First-principles data

HSE06 ΔSCF on r2SCAN geometries predicts that a Zn atom (neighbours O at 1.92, 1.95 and 2.03 Å; H at 1.75 Å; nearest metal Zn at 2.96 Å; 1.75 Å from the defect) at an O vacancy holding one H (charge +1; as H on metal; the missing O was bonded to 4 Zn; nearest metals Zn at 1.9 Å, Zn at 2.0 Å, Zn at 2.1 Å, Zn at 2.7 Å and Zn at 3.4 Å) in indium zinc oxide (amorphous, 1 In per 3 Zn) (remark: not checked against measurements; a learned potential made the glass; without the cell's charged background, about 0.2 eV higher per unit of positive charge) has a ΔEB(Zn 2p) with respect to the pristine-film Zn average of 0.53 eV.

r2SCAN ΔSCF gives a Zn atom (with a share of the trapped electrons; neighbours O at 1.90 and 2.01 Å; nearest metal In at 2.55 Å; 1.17 Å from the defect) at an O vacancy (charge 0; the missing O was bonded to 1 In and 2 Zn; nearest metals Zn at 1.2 Å, In at 1.8 Å, Zn at 2.5 Å, Zn at 3.3 Å and Zn at 3.3 Å) in amorphous In-Ga-Zn-O (In:Ga:Zn = 2:1:3) (remark: not checked against measurements; a learned potential made the glass) a ΔEB(Zn 2p) with respect to the pristine-film Zn average of 0.61 eV.